DFT results

We ran r2SCAN+U on bonshtedtite (Na₃Fe(CO₃)(PO₄)) and found that its electron mass (at 19° from the normal to the bc plane) is 1.5 m_e, its electron mass (at 19° from c) is 1.6 m_e and its electron mass (along b) is 1.8 m_e. We ran r2SCAN+rVV10 on C₇H₂NBr₂Cl (P2₁/m) and found that its electron mass (at 23° from [101]) is 1.8 m_e, its electron mass (at 9° from [10−1]) is 5.5 m_e and its electron mass (along b) is 10 m_e. We ran r2SCAN meta-GGA on AuGaS₂ (Fdd2) and found that its electron mass (along a) is 0.16 m_e, its electron mass (along c) is 0.33 m_e and its electron mass (along b) is 0.53 m_e. We ran r2SCAN+U on Ra3CoO5 (I4/mcm) and found that its electron mass (in the ab plane) is 2.7 m_e. We ran r2SCAN+rVV10 on BaLaSb₂S₆ (P2₁/c) and found that its electron mass (along a) is 0.27 m_e, its electron mass (normal to the ab plane) is 2.6 m_e and its electron mass (along b) is 4.3 m_e. When C₂₀H₃₀N₂O₆P₂ (P1̄) is calculated with r2SCAN+rVV10, the electron mass (at 13° from the normal to the bc plane) is 26 m_e. When TlCuFeSe₂ (I4̄m2) is calculated with r2SCAN meta-GGA, the electron mass (in the ab plane) is 1.4 m_e and the electron mass (along c) is 2.9 m_e. When La₆TcO₁₂ (R3̄) is calculated with r2SCAN meta-GGA, the electron mass (in the ab plane) is 17 m_e and the electron mass (along c) is 9.6 m_e.